Calculated properties

| Compound | Symmetry | System | Method | Remark | Result |
|---|---|---|---|---|---|
| Hg2SSe | R-3m | - | MACE-MPA-0 (machine-learned potential) | doubtful: it includes the strain energy of another functional's geometry | ΔE (vs. Amm2 phase) -63.60 meV per atom |
| WMoBi2I2 | P-6m2 | - | PBEsol | - | electronic DOS in a window of about ±0.2 eV centered on the Fermi energy 1.013 states/eV per atom |
| ZnHgI4 | P-4m2 | - | PBE+D3(BJ) | - | heat of formation -0.72 eV/atom |
| TiSiO4 | Cmmm | (010)-plane biaxial strain: +1.5% | PBE | - | directional harmonic mean hole mass ⟨1/mh*⟩⁻¹ 1.879 m_0; strain energy per atom 9.156 meV per atom; average in-plane stress (tensile positive) 10.12 GPa |